Computed values

compound  space group  system  method  result
KO₃I  P2₁/m  (010) surface, 9.6 Å slab  HSE06@PBE  ionization potential 7.30 eV
Ti3Ni3Ge2Si  P-62m  (10-10) surface, 16.0 Å film  HSE12s  work function 3.63 eV
Sc3RhCu2  -  (10-10) film, about 8 Å thick ({211} on the underlying cubic axes), with Au for the outermost Cu  HISS+SOC  work function 3.59 eV
Re2SSe3  P-1  sheet, 2 layers  HSE06+D3  electron affinity 3.88 eV